Calculated properties

| Formula | Space group | Theory | Result |
|---|---|---|---|
| Sc3V15C13 | P2/m | r2SCAN meta-GGA | density 5.29 g/cm^3; E$_{compound}$ − E$_{competing}$ phases 87 meV/atom; E$_{coh}$ 6.40 eV/atom; DOS at the Fermi level 0.52 per eV per atom |
| Pr$_3$RhTe$_4$ | I-42d | r2SCAN+rVV10 | density 7.51 g/cm^3; E$_{compound}$ − E$_{competing}$ phases -16 meV/atom |
| LiScS2 | R-3m | r2SCAN+rVV10 | density 2.72 g/cm^3; E$_{compound}$ − E$_{competing}$ phases -90 meV/atom; E$_{coh}$ 5.04 eV/atom |
| LiCu$_4$Sb | F-43m | r2SCAN meta-GGA | density 7.60 g/cm^3; E$_{compound}$ − E$_{competing}$ phases 61 meV/atom; E$_{coh}$ 3.40 eV/atom; DOS at the Fermi level 0.08 per eV per atom |
| ThAl$_4$C$_4$ | P-3m1 | r2SCAN meta-GGA | density 5.43 g/cm^3; E$_{compound}$ − E$_{competing}$ phases 82 meV/atom; E$_{coh}$ 5.89 eV/atom |
| MgRhIn | F-43m | GGA-PBEsol | density 6.69 g/cm^3; E$_{compound}$ − E$_{competing}$ phases 150 meV/atom; DOS at the Fermi level 0.41 per eV per atom |
| 1T-TiSeS | - | r2SCAN+rVV10 | density 4.25 g/cm^3; E$_{compound}$ − E$_{competing}$ phases -3 meV/atom; E$_{coh}$ 4.98 eV/atom; DOS at the Fermi level 0.11 per eV per atom |
| cubic antiperovskite Mg$_3$SbN | - | r2SCAN+rVV10 | density 4.26 g/cm^3; E$_{compound}$ − E$_{competing}$ phases -57 meV/atom; E$_{coh}$ 3.39 eV/atom |
| Ag14Hg7RuSi6O28 | C2 | r2SCAN meta-GGA | density 7.40 g/cm^3; E$_{coh}$ 3.91 eV/atom; DOS at the Fermi level 0.05 per eV per atom |
| YCu$_6$Ga$_6$ | Immm | r2SCAN meta-GGA | density 7.93 g/cm^3; E$_{compound}$ − E$_{competing}$ phases -23 meV/atom; E$_{coh}$ 3.73 eV/atom; DOS at the Fermi level 0.22 per eV per atom |
| GeSi$_4$ | I4$_1$/a | r2SCAN meta-GGA | density 2.98 g/cm^3; E$_{compound}$ − E$_{competing}$ phases 4 meV/atom; E$_{coh}$ 4.51 eV/atom |
| PbZn$_6$In$_8$Se$_{20}$ | I-4 | r2SCAN meta-GGA | density 5.39 g/cm^3; E$_{compound}$ − E$_{competing}$ phases 38 meV/atom; E$_{coh}$ 3.03 eV/atom |